Simulation summary

r²SCAN + spin-orbit coupling gives AgCuAl2Te4 in I-4 a undoped Seebeck coefficient with scattering by density of states (900 K) of -782 μV/K.